- Hf3In2Al (P4/mmm): MACE-MPA-0 (machine-learned potential) Voigt–Reuss–Hill shear modulus 54.93 GPa, Young's modulus (Voigt–Reuss–Hill average) 140.8 GPa, elastic constant C11 181.0 GPa, elastic constant C12 54.56 GPa, elastic constant C13 83.84 GPa, elastic constant C33 162.8 GPa
- InAl3N4 (Amm2): TASK calculated E_g (direct) 3.038 eV
- Pt6SnPb5 (R32), under biaxial strain of -1.5% in the (0001) plane: r²SCAN lattice parameter a 7.319 Å, cell parameter along the c axis 16.71 Å, calculated density 14.95 g/cm³, mean nearest-neighbour (NN) spacing 2.756 Å, shortest Pb–neighbor distance in the first coordination shell 2.767 Å, distance from Pb to its farthest first-shell neighbor 2.879 Å
- In2GaNAs2 (P3m1): HSE calculated VBM–CBM gap 0.00 eV
- Ti4PdAg3 (P4/mmm), at the lattice parameters of Sc4PdAg3: AM05 net magnetic moment μ 0.51 μB per atom
- SrBi2O4 (C2/m), uniaxial strain ε = +1% along [001]: rVV10 strain energy 0.163 meV/atom, applied uniaxial stress (σ > 0 for tension) 0.279 GPa
- K2InBr5 (C2): PET-MAD-S 1.6 (machine-learned potential) frequency of the lowest Γ-point optical mode (negative values denote imaginary frequencies) 27.83 cm-1
- Cd5SSe3Te (R3m): r²SCAN+rVV10 mean atomic volume 28.9 Å³ per atom